silanol-terminated SiO2 (α-cristobalite, (101) face) with 4.9 single ≡Si–OH sites per nm², intact adsorbed HfCp(NMe2)3, at a coverage of 0.61/nm² | r²SCAN on r²SCAN+rVV10 geometries | adsorbate-induced vacuum level shift relative to the adsorbate-free surface -0.96 eV
H-transfer step from adsorbed CH2CHCHO to the Rh(111) surface, CH2CHCHO* → CH2CHCO* + H* | RPBE//rev-vdW-DF2 (remark: not checked against measurements) | reaction energy for separately adsorbed reactants and products -0.26 eV
GaP, O_P defect, q = +1, no scattering by free electrons or holes | PBEsol (partly with r²SCAN force constants) + T-matrix and Boltzmann transport (remark: the same calculation in r2SCAN missed its lab check on dopants that give free carriers; the defect's scattering is probably a little low; rough, as an atom is too loosely held to be harmonic) | critical defect concentration for a 10% drop in κL at 300 K 1.3e+18 cm^-3 | critical defect concentration for a 50% drop in κL at 300 K 2.9e+19 cm^-3
CsHgBr3 in Pm-3m, structure optimized with r2SCAN | HSE06 + Boltzmann transport with a constant relaxation time (remark: the same calculation in r2SCAN missed its lab check on Hall coefficients for a constant mean free path; without dispersion, so weakly bound layers or chains may lie too far apart; its Fermi surface is small, so slight doping could change this greatly; the mean Hall coefficient's sign depends on the scattering that is assumed) | normal Hall coefficient at 295 K (low field, negative for n-type conduction) -503 ×10⁻¹⁰ m³/C